Calculated properties

formula & space group & method & remark & threshold energy for direct absorption of 1 per micrometer [eV] & calculated optical absorption onset relative to E$_{g}$ [eV] & threshold energy for direct absorption of 10 per micrometer [eV] & direct optical absorption coefficient α at λ = 589 nm [per μm] & ideal solar cell efficiency for a 0.5 μm thick absorber with direct absorption only [%] \\
\hline
Mg$_{3}$Rb$_{2}$S$_{4}$ & Ibam, orthorhombic & r2SCAN+rVV10 shifted to the HSE06 gap & - & 4.48 & 0.18 & 5.21 & 0.00 & 0.0 \\
SrNa$_{4}$Si$_{3}$O$_{9}$ & R32, rhombohedral & r2SCAN shifted to the HSE06 gap & - & 6.26 & 0.21 & 7.57 & 0.00 & 0.0 \\
Ba$_{2}$As$_{6}$O$_{11}$ & P$\bar{1}$, triclinic & r2SCAN shifted to the HSE06 gap & - & 4.59 & 0.10 & 4.93 & 0.00 & 0.0 \\
Sr2H3Br & P-3m1 & r2SCAN shifted to the HSE06 gap & - & 3.57 & 0.54 & 3.89 & 0.00 & 1.8 \\
K$_{2}$BrF$_{8}$ & C2/m, monoclinic & r2SCAN shifted to the HSE06 gap & - & 4.17 & 0.25 & 4.89 & 0.00 & 0.0 \\
Al$_{2}$ZnTe$_{2}$Se$_{2}$ & P1, triclinic & r2SCAN+rVV10 shifted to the HSE06 gap & - & 2.92 & 0.16 & 3.49 & 0.00 & 5.9 \\
MgTlCsBr$_{4}$ & P2$_{1}$/m, monoclinic & r2SCAN shifted to the HSE06 gap with spin–orbit coupling & - & 4.22 & 0.16 & 4.54 & 0.00 & 0.0 \\
EuRbP$_{4}$O$_{12}$ & P2$_{1}$/c, monoclinic & r2SCAN shifted to the HSE06 gap & - & 3.73 & 0.00 & 9.79 & 0.00 & 0.5 \\
Sr$_{3}$P$_{3}$N$_{7}$ & P2/c, monoclinic & r2SCAN shifted to the HSE06 gap & - & 4.68 & 0.14 & 5.51 & 0.00 & 0.0 \\
YbCs$_{2}$Br$_{4}$ & I4/mmm, tetragonal & r2SCAN+rVV10 shifted to the HSE06 gap & - & 3.29 & 0.43 & 4.10 & 0.00 & 3.2 \\
As$_{6}$O$_{13}$ & P2$_{1}$/m, monoclinic & r2SCAN shifted to the HSE06 gap & - & 3.83 & 0.89 & 4.92 & 0.00 & 0.4 \\
Li2CdW2O8 & P-1 & r2SCAN shifted to the HSE06 gap & - & 5.03 & 0.39 & 5.31 & 0.00 & 0.0 \\
MnCaTl$_{2}$Cl$_{6}$ & R$\bar{3}$, rhombohedral & r2SCAN+U+rVV10 shifted to the HSE06 gap & - & 5.28 & 0.13 & 5.57 & 0.00 & 0.0 \\
Ra3SrZn2W2O12 & R3m & r2SCAN shifted to the HSE06 gap & - & 4.76 & 0.29 & 4.91 & 0.00 & 0.0 \\
Rb2TcBrCl5 & I4mm & r2SCAN+rVV10 shifted to the HSE06 gap & - & 3.33 & 0.18 & 3.37 & 0.00 & 2.0 \\
GaCoSr$_{2}$O$_{5}$ & Cmc2$_{1}$, orthorhombic & r2SCAN+U shifted to the HSE06 gap & - & 3.34 & 0.11 & 3.82 & 0.00 & 1.9 \\
C$_{7}$H$_{8}$BrNO & P$\bar{1}$, triclinic & r2SCAN+rVV10 shifted to the HSE06 gap & - & 4.40 & 0.05 & 4.47 & 0.00 & 0.0 \\
SrPoB$_{2}$O$_{6}$ & R$\bar{3}$, rhombohedral & r2SCAN shifted to the HSE06 gap & - & 4.90 & 0.03 & 5.04 & 0.00 & 0.0 \\
ScAc$_{2}$TmS$_{6}$ & P2$_{1}$/c, monoclinic & r2SCAN shifted to the HSE06 gap & 4f levels left out & 3.29 & 0.16 & 3.66 & 0.00 & 2.4 \\
TlLi$_{2}$SbBr$_{6}$ & R$\bar{3}$, rhombohedral & r2SCAN+rVV10 shifted to the HSE06 gap & - & 3.06 & 0.11 & 3.37 & 0.00 & 4.0 \\
ScLi$_{2}$Br$_{5}$ & Cm, monoclinic & r2SCAN+rVV10 shifted to the HSE06 gap & - & 4.75 & 0.13 & 4.79 & 0.00 & 0.0 \\
Cu$_{2}$SrF$_{6}$ & C2/m, monoclinic & r2SCAN shifted to the HSE06 gap & - & 4.91 & 0.01 & 5.00 & 0.00 & 0.0 \\
LaCs$_{3}$I$_{6}$ & P4$_{2}$/m, tetragonal & r2SCAN+rVV10 shifted to the HSE06 gap & - & 4.30 & 0.06 & 4.36 & 0.00 & 0.0 \\
SrI2-type europium(II) iodide & - & r2SCAN+rVV10 shifted to the HSE06 gap & - & 3.56 & 0.06 & 3.78 & 0.00 & 1.0 \\